DFT results

Within r2SCAN, from the Fermi surface, Sr2CuAl7 in No. 115 is found to have a mean plasma frequency of 4.14 eV.
Within r2SCAN, SrPdGa3 in Cmcm is found to have a magnetic moment of 0.0 μB per atom.
Within r2SCAN, SrCaSn in No. 62 is found to have an energy of the cheapest swap of two unlike atoms of 0.41 eV.
Within r2SCAN+rVV10, Sn2WO5 in P21/c is found to have a volume of 16 Å³ per atom.
Within r2SCAN, Reuss's bound at 300 K, Mg3MoO6 in No. 146 is found to have a Reuss bulk modulus at 300 K by r2SCAN of 140.2 GPa.
CaSn3O4 in No. 190 was studied in DD-r2SCANH with spin-orbit coupling, where its calculated band gap equals 2.5 eV.
Interstitial S in scheelite-type YVO4 in I41/a was studied in the study of a defect in HSE06 (with r2SCAN's lattice and size correction), where its defect's donor level by HSE06, below the conduction-band bottom equals 1.68 eV, its defect's acceptor level by HSE06, above the valence-band top equals 2.83 eV and its defect's deepest level by HSE06, from the nearer band edge equals 1.68 eV.
ZnBe3Te4 in P-43m was studied in r2SCAN+rVV10, where its density equals 5.26 g/cm³, its energy above competing phases equals 17 meV/atom and its cohesive energy equals 3.38 eV/atom.